* Sc3PdAg2 (space group No. 123), (1 0 1)-oriented surface, d_slab = 9.5 Å: HSE06 workfunction 3.43 eV
* SrFeO6I (space group No. 149), Cl_{I} defect, 1 in every 6 substituted: HSE06 (remark: not the ground state) calculated largest Eg near the Fermi energy 2.723 eV, calculated occupied-unoccupied gap 2.723 eV, total spin moment ms of the cell 30 Bohr magnetons, maximum spin magnetic moment on a single atom 4.167 Bohr magnetons
* Ga5Al2Sb7 (space group No. 160): r2SCAN lattice parameter a 4.347 Å, lattice parameter c 74.48 Å
* CaYPS (space group No. 160): MACE-MPA-0 (machine-learned potential) c44 52.00 GPa, ν (Hill average) 0.222, longitudinal acoustic velocity (polycrystalline average) 6.111 km/s, S-wave velocity of the polycrystalline material 3.652 km/s, θD from the mean sound velocity 420.1 K
* NiAs-type aluminum monophosphide (space group No. 194): rev-vdW-DF2 N(E) within ~0.4 eV of EF 0.188 states/eV per atom
* Ba4Pt8As3P (space group C222): r2SCAN N(E) within ~0.4 eV of EF 0.351 states/eV per atom, ΔE_mix vs. I41/amd BaPt2P and I41/amd BaPt2As -3.863 meV atom⁻¹
* NiAuAgIn2 (space group No. 156), (11-20)-oriented surface, d_slab = 6.6 Å: PBEsol N(E) within ~0.2 eV of EF 0.621 states/eV per atom
* Ag2ZnSnS4 (space group I-4), Ge substituting for Sn, 1 in 4: AM05 (remark: doubtful: it includes the strain energy of another functional's geometry) ΔE_sub 0.15 eV